Simulation summary

[LAK on r2SCAN geometries] amorphous In-Ga-Zn oxide (In:Ga:Zn = 1:4:1), O atom (bonded to 1 In, 1 Ga and 1 Zn at 1.80 to 2.09 Å), defect-free, quenched sample 7 (remark: such values missed their lab check; a learned potential made the glass): oxygen-17 quadrupolar coupling C_Q = -5.30 MHz
[LAK on r2SCAN geometries] amorphous InGaZnO4 (cooled at 3 K/ps), O atom (bonded to 1 In, 1 Ga and 1 Zn; 3.15 Å from the defect) at interstitial H (charge -1; as H on metal; nearest metals In at 1.8 Å, Zn at 2.5 Å, Ga at 2.9 Å, In at 3.1 Å and Ga at 3.1 Å) (remark: such values missed their lab check; a learned potential made the glass; usually not the lowest form at this charge; includes a lasting rearrangement of the glass): oxygen-17 quadrupolar coupling C_Q = 5.56 MHz
[LAK on r2SCAN geometries] amorphous In-Ga-Zn oxide (In:Ga:Zn = 2:3:1), O atom (bonded to 3 In and 1 Ga at 1.98 to 2.29 Å), defect-free, quenched sample 4 (remark: such values missed their lab check; a learned potential made the glass): oxygen-17 quadrupolar coupling C_Q = -0.72 MHz
[r²SCAN] amorphous Ga₂O₃, O atom (bonded to 3 Ga; 3.38 Å from the defect) at an O vacancy holding two H (charge 0; as two H on metals; the missing O was bonded to 3 Ga; nearest metals Ga at 1.6 Å, Ga at 2.0 Å, Ga at 2.1 Å, Ga at 3.0 Å and Ga at 3.6 Å) (remark: such values missed their lab check; a learned potential made the glass): oxygen-17 quadrupolar coupling C_Q = 5.72 MHz, EFG asymmetry parameter η = 0.48
[LAK on r2SCAN geometries] amorphous In-Ga-Zn-O (In:Ga:Zn = 3:1:1), O atom (bonded to 3 In at 2.05 to 2.28 Å), undefected host, quenched structure no. 5 (remark: such values missed their lab check; a learned potential made the glass): oxygen-17 quadrupolar coupling C_Q = 3.03 MHz
[r²SCAN] amorphous In-Ga oxide (In:Ga = 1:5), O atom (neighbours Ga at 1.88 Å (which has 4 O), Ga at 1.93 Å (5 O), Ga at 1.95 Å (5 O); 2.73 Å from the defect) at an O vacancy holding two H (charge 0; as two H on metals; the missing O was bonded to 1 In and 2 Ga; nearest metals Ga at 1.6 Å, Ga at 2.1 Å, In at 2.4 Å, Ga at 3.2 Å and Ga at 3.6 Å) (remark: such values missed their lab check; a learned potential made the glass): oxygen-17 quadrupolar coupling C_Q = 4.51 MHz, EFG asymmetry parameter η = 0.12
[LAK on r2SCAN geometries] amorphous In-Ga oxide (In:Ga = 3:1), O atom (bonded to 2 In and 1 Ga; 2.34 Å from the defect) at interstitial H (charge -1; as H on metal; nearest metals Ga at 1.6 Å, Ga at 2.9 Å, In at 2.9 Å, In at 3.0 Å and Ga at 3.2 Å) (remark: such values missed their lab check; a learned potential made the glass; usually not the lowest form at this charge): oxygen-17 quadrupolar coupling C_Q = 6.08 MHz
[LAK on r2SCAN geometries] amorphous In-Ga-Zn oxide (In:Ga:Zn = 5:1:6), O atom (bonded to 2 In, 1 Ga and 1 Zn; 2.63 Å from the defect) at interstitial H (charge -1; as a hydroxyl; nearest metals In at 2.6 Å, In at 2.6 Å, In at 2.6 Å, Ga at 2.7 Å and Zn at 2.9 Å) (remark: such values missed their lab check; a learned potential made the glass; it may ionize in a larger cell; metals trap two of the electrons, and in HSE06 such forms are almost never as stable as charge +1; includes a lasting rearrangement of the glass): oxygen-17 quadrupolar coupling C_Q = 3.45 MHz